Computed values

(-111)-oriented monoclinic HfO2 after surface hydroxylation (2.3 × 10¹⁴ terminal and 2.3 × 10¹⁴ bridging OH groups/cm²), F atom (bonded to Hf of the surface; accepting an H bond from O) of reacted XeF2 (split into Xe (on Hf) and 2 × F (on Hf)), adsorbed at a surface density of 0.76 × 10¹⁴ per cm² by r2SCAN ΔSCF on r2SCAN+rVV10 geometries (remark: not checked against measurements; other products may be lower) => chemical shift ΔEb of the fluorine 1s binding energy relative to fluorine bonded to xenon in XeF2 vapour -1.62 eV, F 1s binding-energy shift excluding final-state relaxation, relative to F bound to Xe in gaseous XeF2 -0.86 eV, final-state contribution to the F 1s core-level shift relative to F bonded to Xe in gas-phase XeF2 -0.76 eV
O-terminated TiN(111) (1 ML of O on the sites of the next N layer, with H on one third of the O atoms), F atom (in F4S, which has no bond to the surface; bonded to S; one of 2 alike) of reacted SF6 (split into F4S (with no bond to the surface) and 2 × F (on Ti)), adsorbed at a surface density of 1.08 × 10¹⁴ per cm² by r2SCAN ΔSCF on r2SCAN+rVV10 geometries (remark: not checked against measurements; an idealized termination; other products may be lower; a charge-transfer final state, so the main line may lie higher) => F 1s XPS chemical shift referenced to F bonded to S in the free SF6 molecule after addition of the adsorbate-free surface's work function -3.90 eV, final-state relaxation contribution to the F 1s chemical shift from fluorine bonded to sulfur in the free SF6 molecule, vacuum-referenced by adding the adsorbate-free surface's work function -3.21 eV
bixbyite diindium trioxide [Ia-3, cubic], N–F complex (N_O–F_O), charge 0, atom: F with 4 In at 2.24 to 2.53 Å, 4 O at 2.68 to 2.87 Å and 1 N at 2.88 Å, part of the defect by PBEsol ΔSCF on r2SCAN geometries (remark: such values missed their lab check, which had only other elements) => F 1s core-level shift with respect to F_O in the +1 charge state -0.57 eV
pristine Ir(111), F atom (in F3S; bonded to S; one of 3 alike) of reacted SF6 (split into F3S (on Ir) and 3 × F (on Ir)), adsorbed at a surface density of 0.98 × 10¹⁴ per cm² by RPBE ΔSCF on r2SCAN+rVV10 geometries (remark: not checked against measurements; other products may be lower) => F 1s XPS chemical shift referenced to F bonded to S in the free SF6 molecule after addition of the adsorbate-free surface's work function -2.82 eV
bare C54-TiSi2(001), F atom (bonded to B) of intact adsorbed BF3, coverage 0.64 per nm² by PBEsol ΔSCF on r2SCAN+rVV10 geometries (remark: not checked against measurements; the thin slab distorts; the surface is metastable, as it has a lower form) => F 1s XPS chemical shift referenced to F bonded to B in the free BF3 molecule after addition of the adsorbate-free surface's work function -4.76 eV
pristine Cu(111), F atom (bonded to Ta; F-Ta 1.84 Å) of intact adsorbed TaF5, adsorbed at a surface density of 1.14 × 10¹⁴ per cm² by PBEsol ΔSCF on r2SCAN+rVV10 geometries (remark: not checked against measurements; a charge-transfer final state, so the main line may lie higher) => F 1s CLS w.r.t. Ta-bound F in TaF5(g) (heavy-neighbour distance 1.84 Å, adsorbate-free surface WF added) -2.91 eV
Si(100)-(2×1) with one OH and one H coadsorbed on each dimer in a non-alternating arrangement along the row, F atom (bonded to Si of the surface) of reacted hexafluorobutadiene (split into C4F5 (on Si) and F (on Si)), adsorbed at a surface density of 0.85 × 10¹⁴ per cm² by HSE06 ΔSCF on r2SCAN+rVV10 geometries (remark: not checked against measurements; other products may be lower) => F 1s XPS chemical shift with respect to the F atom of gas-phase C4F6 that is bound to C and lies 1.35 Å from its non-hydrogen neighbour -3.66 eV
amorphous Al2O3 with 7.2 F per nm², F atom (in F3Si; bonded to Si, and to Al of the surface) of reacted SiF4 (split into F3Si (on Al, F and O) and F (on Al)), coverage 0.90 per nm² by r2SCAN ΔSCF on r2SCAN+rVV10 geometries (remark: not checked against measurements; one small patch, and a learned potential made the glass; the surface is metastable, as it has a lower form; other products may be lower) => chemical shift ΔEb of the fluorine 1s binding energy relative to fluorine bonded to silicon in SiF4 vapour -1.03 eV, F 1s binding-energy shift excluding final-state relaxation, relative to F bound to Si in gaseous SiF4 0.60 eV, final-state contribution to the F 1s core-level shift relative to F bonded to Si in gas-phase SiF4 -1.63 eV
pristine W(110), F atom (bonded to 2 W of the surface) of the adsorbed product of the step WF6 → WF5* + F*, adsorbed at a surface density of 0.88 × 10¹⁴ per cm² by PBEsol ΔSCF on r2SCAN+rVV10 geometries (remark: not checked against measurements; the product may have lower forms) => F 1s XPS chemical shift referenced to F bonded to W in the free WF6 molecule after addition of the adsorbate-free surface's work function -3.97 eV
bare CoSi2(111), ending in a Si-Co-Si trilayer, F atom (bonded to Ti, and to Si of the surface; one of 2 alike) of intact adsorbed TiF4, coverage 0.91 per nm² by RPBE ΔSCF on r2SCAN+rVV10 geometries (remark: not checked against measurements) => F 1s XPS chemical shift referenced to F bonded to Ti in the free TiF4 molecule after addition of the adsorbate-free surface's work function -2.06 eV
pristine NiSi(010) in the Pnma setting with b as the smallest lattice parameter, F atom (in F5W; bonded to W; F-W 1.91 Å; one of 3 alike) of reacted WF6 (split into F5W (on Si) and F (on Si)), adsorbed at a surface density of 0.89 × 10¹⁴ per cm² by r2SCAN ΔSCF on r2SCAN+rVV10 geometries (remark: not checked against measurements; the thin slab distorts; the surface is metastable, as it has a lower form; other products may be lower) => F 1s XPS chemical shift referenced to F bonded to W in the free WF6 molecule after addition of the adsorbate-free surface's work function -4.35 eV, F 1s CLS in the initial-state approximation, relative to F bonded to W in gas-phase WF6, after addition of the adsorbate-free slab's work function -1.36 eV, final-state relaxation contribution to the F 1s chemical shift from fluorine bonded to tungsten in the free WF6 molecule, vacuum-referenced by adding the adsorbate-free surface's work function -2.99 eV
dehydrated amorphous SiO2 surface exposing strained silicon atoms and bearing 1.4 free OH groups per square nanometer, F atom (in C5HF6O2; bonded to C; one of 6 alike) of reacted hexafluoroacetylacetone (enol) (split into C5HF6O2 (on Si) and H (on O)), adsorbed at a surface density of 0.69 × 10¹⁴ per cm² by PBEsol ΔSCF on r2SCAN+rVV10 geometries (remark: not checked against measurements; one small patch, and a learned potential made the glass; the surface is metastable, as it has a lower form; other products may be lower) => ΔBE(F 1s) relative to F in gas-phase hfacH with F–C bond length 1.34 Å -0.87 eV
clean AlN(10-10) surface, F atom (bonded to Al of the surface; F-surface Al 1.67 Å; one of 2 alike) of reacted NF3 (split into N (on N) and 3 × F (on Al)), adsorbed at a surface density of 1.08 × 10¹⁴ per cm² by PBEsol ΔSCF on r2SCAN+rVV10 geometries (remark: not checked against measurements; other products may be lower) => chemical shift ΔEb of the fluorine 1s binding energy relative to fluorine bonded to nitrogen in NF3 vapour -5.75 eV
zinc-blende SiGe, O–F complex (O_i–F_i), an ordered alloy, charge +1, atom: F with 1 Si at 1.67 Å and 1 Ge at 2.11 Å, part of the defect by HSE06 ΔSCF on r2SCAN geometries (remark: such values missed their lab check, which had only other elements; one k-point can split like atoms by about 0.3 eV) => F 1s XPS chemical shift vs. interstitial F (q = -1) 3.27 eV
germanium, F–vacancy complex (F_i–V_Ge), at the measured lattice, charge +1, atom: F with 1 Ge at 1.84 Å, part of the defect by PBEsol ΔSCF on r2SCAN geometries (remark: such values missed their lab check, which had only other elements; one k-point can split like atoms by about 0.3 eV; less sure, as charge may have moved towards the hole) => F 1s XPS chemical shift vs. interstitial F (q = -1) 1.99 eV
(0001) face of beta-Si3N4 bearing 6.0 NH2 and 6.0 NH species per square nanometre, F atom (bonded to Si of the surface; accepting an H bond from N) of reacted F2 (split into FH2N (with NH2 from the slab, with no bond to the surface) and F (on Si)), adsorbed at a surface density of 0.67 × 10¹⁴ per cm² by PBEsol ΔSCF on r2SCAN+rVV10 geometries (remark: not checked against measurements; other products may be lower) => F 1s core-electron binding energy shift (ΔCEBE) relative to F bound to F in an isolated F2 molecule -6.98 eV
4H-carborundum, P–F complex (P_Si–F_C), 4H polytype, charge +2, on the C site with 4 Si at 1.89 Å and the Si site with 4 C at 1.89 to 1.90 Å, atom: F with 2 Si at 1.83 to 1.84 Å, part of the defect by PBEsol ΔSCF on r2SCAN geometries (remark: such values missed their lab check, which had only other elements) => F 1s core-level shift with respect to F_C in the +1 charge state 0.32 eV
pristine Mo(110), F atom (bonded to Hf, and to Mo of the surface; one of 3 alike) of intact adsorbed HfF4, adsorbed at a surface density of 0.89 × 10¹⁴ per cm² by PBEsol ΔSCF on r2SCAN+rVV10 geometries (remark: not checked against measurements) => F 1s XPS chemical shift referenced to F bonded to Hf in the free HfF4 molecule after addition of the adsorbate-free surface's work function -3.08 eV
clean NiAl(110) surface, F atom (bonded to 2 Al of the surface) of reacted WF6 (split into F5W (on Al and Ni) and F (on Al)), adsorbed at a surface density of 1.08 × 10¹⁴ per cm² by RPBE ΔSCF on r2SCAN+rVV10 geometries (remark: not checked against measurements; other products may be lower) => F 1s XPS chemical shift referenced to F bonded to W in the free WF6 molecule after addition of the adsorbate-free surface's work function -3.67 eV
H_fcc/Ru(0001) at θ_H = 1, F atom (bonded to 3 Ru of the surface) of reacted XeF2 (split into Xe (with no bond to the surface), F (on Ru) and HF (with H from the slab, with no bond to the surface)), adsorbed at a surface density of 0.99 × 10¹⁴ per cm² by RPBE ΔSCF on r2SCAN+rVV10 geometries (remark: not checked against measurements; other products may be lower) => F 1s XPS chemical shift referenced to F bonded to Xe in the free XeF2 molecule after addition of the adsorbate-free surface's work function -3.47 eV
clean MgO(100) surface, F atom (bonded to W; one of 2 alike) of intact adsorbed WF6, adsorbed at a surface density of 0.71 × 10¹⁴ per cm² by r2SCAN ΔSCF on r2SCAN+rVV10 geometries (remark: not checked against measurements; a bond of the surface opens; less sure, as electrons probably drifted into a level that the hole pulls down) => chemical shift ΔEb of the fluorine 1s binding energy relative to fluorine bonded to tungsten in WF6 vapour -3.67 eV, final-state contribution to the F 1s core-level shift relative to F bonded to W in gas-phase WF6 -1.51 eV
pristine (-111) facet of m-ZrO2, F atom (in F3Si; bonded to Si, and to Zr of the surface) of reacted SiF4 (split into F3Si (on O and Zr) and F (on Zr)), adsorbed at a surface density of 0.75 × 10¹⁴ per cm² by PBEsol ΔSCF on r2SCAN+rVV10 geometries (remark: not checked against measurements; other products may be lower) => chemical shift ΔEb of the fluorine 1s binding energy relative to fluorine bonded to silicon in SiF4 vapour -1.80 eV
InGaZnO4 [P2/m], W on In's site next to interstitial F, Ga and Zn ordered in rows, charge +2, on the In site with 6 O at 2.17 to 2.23 Å, atom: F with 2 In at 2.18 to 2.23 Å, 2 Zn at 2.18 to 2.65 Å and 6 O at 2.24 to 2.62 Å, part of the defect by r2SCAN ΔSCF (remark: such values missed their lab check, which had only other elements) => F 1s core-level shift with respect to F_O in the +1 charge state -1.22 eV, initial-state term of ΔEB(F 1s) (reference: F on the O site, defect charge +1) -1.19 eV, final-state contribution to the F 1s core-level shift relative to F on the O site in charge state +1 -0.03 eV
bare anatase TiO2(101), F atom (in F5Mo; bonded to Mo; F-Mo 1.85 Å) of reacted MoF6 (split into F5Mo (on O and Ti) and F (on Ti)), coverage 0.86 per nm² by PBEsol ΔSCF on r2SCAN+rVV10 geometries (remark: not checked against measurements; other products may be lower) => chemical shift ΔEb of the fluorine 1s binding energy relative to fluorine bonded to molybdenum in MoF6 vapour -2.83 eV
pristine Rh(111), F atom (bonded to Ti, and to Rh of the surface; one of 3 alike) of intact adsorbed TiF4, adsorbed at a surface density of 1.01 × 10¹⁴ per cm² by PBEsol ΔSCF on r2SCAN+rVV10 geometries (remark: not checked against measurements) => F 1s XPS chemical shift referenced to F bonded to Ti in the free TiF4 molecule after addition of the adsorbate-free surface's work function -4.04 eV